Computed values

Crystal & Symmetry & System & Theory & Remark & Result \\
\hline
PtPdSi2 & Pmc21 & - & PBE & - & average DOS within approximately ±0.2 eV of the Fermi level 0.254 states/eV per atom \\
Heusler Ni2MnSn & Fm-3m & (110) surface, 4.3 Å film & PBE & - & average DOS within approximately ±0.2 eV of the Fermi level 0.792 states/eV per atom; spin polarisation of the electronic states near the Fermi level -17.38 %; largest single-site spin moment (m_max) 3.699 Bohr magnetons \\
ordered Ta0.5Nb0.5C & P4/mmm, no. 123 & (110) surface plane, 8.9 Å film & PBEsol & doubtful & average DOS within approximately ±0.2 eV of the Fermi level 0.422 states/eV per atom \\
PtAu & P-6m2, no. 187 & (11-20) surface plane, 12.5 Å film & r2SCAN & - & average DOS within approximately ±0.2 eV of the Fermi level 0.549 states/eV per atom \\
PdNiSi2 & Pmn21 & - & LDA & - & average DOS within approximately ±0.2 eV of the Fermi level 0.292 states/eV per atom \\
PdInSn & P3m1, no. 156 & (11-20) surface plane, 6.8 Å film & PBE & doubtful & average DOS within approximately ±0.2 eV of the Fermi level 0.483 states/eV per atom \\
RuVO4 & P21/c & (010) surface, 4.8 Å film & r2SCAN & - & average DOS within approximately ±0.2 eV of the Fermi level 0.707 states/eV per atom \\
ordered Hf0.6Zr0.4 & C2/m, no. 12 & (001) surface plane, 21.7 Å film & LDA & - & average DOS within approximately ±0.2 eV of the Fermi level 1.180 states/eV per atom \\
hcp Ru & P63/mmc & - & MS2 & - & average DOS within approximately ±0.2 eV of the Fermi level 0.779 states/eV per atom \\
ZrTe2 & P-3m1, no. 164 & two-dimensional structure, 4 layers & r2SCAN+D3(BJ)+SOC & - & average DOS within approximately ±0.2 eV of the Fermi level 0.282 states/eV per atom \\
TaMoN2 & P-3m1, no. 164 & (10-10) surface plane, 7.5 Å film & PBEsol & - & average DOS within approximately ±0.2 eV of the Fermi level 0.434 states/eV per atom \\
rock-salt TiN & Fm-3m & (001) surface, 6.3 Å film & PBE & - & average DOS within approximately ±0.2 eV of the Fermi level 0.399 states/eV per atom \\
AuCuSn2 & Imm2, no. 44 & - & LDA & - & average DOS within approximately ±0.2 eV of the Fermi level 0.310 states/eV per atom \\
Pd2BC2 & I4/mmm & (110) surface, 8.2 Å film & PBE & - & average DOS within approximately ±0.2 eV of the Fermi level 0.415 states/eV per atom \\
Cu & - & (001) surface plane, 7.1 Å film & PBE+D3(BJ) & - & average DOS within approximately ±0.2 eV of the Fermi level 0.311 states/eV per atom \\
Co2Pd & Immm, no. 71 & (100) surface plane, 3.9 Å film & PBEsol & - & average DOS within approximately ±0.2 eV of the Fermi level 1.187 states/eV per atom; spin polarisation of the electronic states near the Fermi level -71.59 %; largest single-site spin moment (m_max) 1.979 Bohr magnetons \\
WC-type NbN & P-6m2 & (11-20) surface, 5.9 Å film & r2SCAN & - & average DOS within approximately ±0.2 eV of the Fermi level 0.585 states/eV per atom \\
GeSe2 & P-3m1, no. 164 & - & LDA & - & average DOS within approximately ±0.2 eV of the Fermi level 0.336 states/eV per atom; Fermi velocity averaged over the Fermi surface 3.509 10⁵ m/s \\
FeB-type TiSi & Pnma, no. 62 & (100) surface plane, 9.7 Å film & PBE+D2 & - & average DOS within approximately ±0.2 eV of the Fermi level 0.560 states/eV per atom \\
L12 PdPt3 & - & - & PW91 & - & average DOS within approximately ±0.2 eV of the Fermi level 1.810 states/eV per atom; Fermi velocity averaged over the Fermi surface 3.093 10⁵ m/s \\
PtNiSi2 & Pmn2_1, no. 31 & (100) surface plane, 5.2 Å film & PBE & - & average DOS within approximately ±0.2 eV of the Fermi level 0.472 states/eV per atom \\
CoAl6 & C2/m & - & r2SCAN & - & average DOS within approximately ±0.2 eV of the Fermi level 0.417 states/eV per atom \\
In & P63/mmc & (10-10) surface, 14.5 Å film & PBE & - & average DOS within approximately ±0.2 eV of the Fermi level 0.471 states/eV per atom \\
Hf6Al2CN & C2/m, no. 12 & (110) surface plane, 12.7 Å film & revPBE & - & average DOS within approximately ±0.2 eV of the Fermi level 0.728 states/eV per atom \\
AuGa2 & Fm-3m & (110) surface, 6.6 Å film & PBE & doubtful & average DOS within approximately ±0.2 eV of the Fermi level 0.379 states/eV per atom \\
TiVGe2Si2 & F222, no. 22 & - & r2SCAN & - & average DOS within approximately ±0.2 eV of the Fermi level 0.338 states/eV per atom \\
Al3N2As & P3m1, no. 156 & - & PBE & - & average DOS within approximately ±0.2 eV of the Fermi level 0.190 states/eV per atom \\
LiAg2 & - & (001) thin film, about 14 Å thick ({0001} on the underlying hexagonal axes), with Cu for the outermost Ag & PBEsol & - & average DOS within approximately ±0.2 eV of the Fermi level 0.297 states/eV per atom \\
CaBi2 & Cmcm & (001) surface, 9.0 Å film & LDA & - & average DOS within approximately ±0.2 eV of the Fermi level 0.501 states/eV per atom \\
L10 NiCu & - & (110) surface plane, 14.2 Å film & r2SCAN & doubtful & average DOS within approximately ±0.2 eV of the Fermi level 1.198 states/eV per atom \\
FeSb2 & - & (010) film, about 10 Å thick, with P for the outermost Sb & PBE & - & average DOS within approximately ±0.2 eV of the Fermi level 0.645 states/eV per atom; spin polarisation of the electronic states near the Fermi level -21.29 %; largest single-site spin moment (m_max) 1.003 Bohr magnetons \\
ZnSnCTe & R3m, no. 160 & - & WC & - & average DOS within approximately ±0.2 eV of the Fermi level 0.137 states/eV per atom \\